DFT results

WC gives a (010) slab of monoclinic lithium metatitanate (Li2TiO3) (space group C2/c, #15) (8.6 Å slab) an ionisation energy of 6.31 eV.

optB88-vdW predicts that the V_Se⁰ defect (site 1 of 9) in trigonal ordered PtS0.2Se1.8 (space group P3m1, #156) (cell size N_atoms = 45) has a DOS near EF (about ±0.4 eV) of 0.258 states/eV per atom.

optB88-vdW gives monoclinic Ta2NbTe4 (space group Pm, #6) (remark: doubtful: it includes the strain energy of another functional's geometry) an E_mix (ref. Nb3Te4 and Ta3Te4, both P63/m) of -1.646 meV per atom.

r2SCAN+SOC gives the Cd_In defect in monoclinic ordered YSc0.5In0.5N2 (space group C2/m, #12) (1 in every 4 substituted) a theoretical largest spacing between adjacent energy levels near the Fermi level of 1.379 eV and a theoretical E_LUMO − E_HOMO of 0.000 eV.

LDA predicts that the Ar_i⁰ defect in tetragonal rubidium tellurate (Rb2TeO4) (space group I4/mmm, #139) (cell size N_atoms = 35) has a theoretical largest spacing between adjacent energy levels near the Fermi level of 1.262 eV and a theoretical E_LUMO − E_HOMO of 1.262 eV.

SG4 gives hexagonal MoZn3 (0001) (space group P6_3/mmc, #194) (15.5 Å slab) a work function φ of 4.39 eV.

PBEsol predicts that the Mn_Ti defect in tetragonal strontium titanate (space group I4/mcm, #140) (1 in every 8 substituted) has a net spin magnetic moment per cell of 3 μ_B and a maximum spin magnetic moment on a single atom of 2.416 μ_B.

PBEsol predicts that CsPdO6I (space group P312) has a frequency of the lowest Γ-point optical mode (negative values denote imaginary frequencies) of 51.91 cm-1.

r2SCAN predicts that Cd substituting for Si in FeB-type TiSi (space group Pnma) (1 in 16) has a substitution energy E_sub of 2.66 eV.

LDA predicts that monoclinic ordered BaSn0.5Ge0.5O3 (space group P2_1, #4) (remark: doubtful: it includes the strain energy of another functional's geometry) has a formation energy per atom of -2.56 eV/atom.

SevenNet-0 (machine-learned potential) predicts that the V_Pd⁰ defect (site 4 of 7) in orthorhombic Fe3Pd13 (space group Amm2, #38) (32-atom cell, Pd-rich growth conditions) has an energy of formation of 0.73 eV.

HISS gives a (101) film of CaCl2 (about 14 Å thick) a theoretical minimum direct band gap of 7.087 eV.

HSE06 gives the (111) surface of Cs2ThI6 (space group Fm-3m) (20.6 Å film) an average distance from each atom to its closest neighbor of 3.315 Å, a distance between the top and bottom atomic planes of the slab of 17.65 Å and a shortest interatomic distance d_min of 3.048 Å.

PBEsol gives a (10-10) slab of CrPdP (thickness of about 11 Å, with substitution of the outermost Cr by Mo) a work function φ of 4.45 eV.

HSE06 gives orthorhombic WVO4 (010) (space group Pmn2_1, #31) (9.4 Å slab) a work function φ of 5.97 eV.

r2SCAN predicts that Ba2IrO6 (space group Fm-3m) has a DOS near EF (about ±0.2 eV) of 0.625 states/eV per atom.